Calculated properties

Crystal & Space group & Functional & Result \\
\hline
SnPd$_{2}$IrSc$_{4}$ & R-3m, no. 166 & DFT (r2SCAN) & scandium 3d occupation number per atom 1.8; band center ε_3d − E$_{F}$ of occupied Sc states -2.50 eV; iridium 5d occupation number per atom 8.1; band center ε_5d − E$_{F}$ of occupied Ir states -3.03 eV; palladium 4d occupation number per atom 9.3; band center ε_4d − E$_{F}$ of occupied Pd states -3.49 eV \\
AuRb$_{6}$Br$_{5}$ & C2/m, no. 12 & r2SCAN+rVV10 & rubidium 4p occupation number per atom 6.0; occupied Rb 4p band center relative to the valence band maximum -9.55 eV; gold 5d occupation number per atom 10; occupied Au 5d band center relative to the valence band maximum -0.85 eV; bromine 4p occupation number per atom 5.8; occupied Br 4p band center relative to the valence band maximum -1.23 eV \\
Tl2BiU3O12 & R-3m & DFT (r2SCAN) & VB effective density of states at room temperature 7e+20 cm⁻³; ΔE to next VB (same spin) 0.96 eV; splitting between the highest spin-up and highest spin-down valence states 0.94 eV \\
ZrIrCu & Cmcm & DFT (r2SCAN) & L* 78; redness (a*) 2; b* (CIELAB color) 3; CIELAB chroma C* 4 \\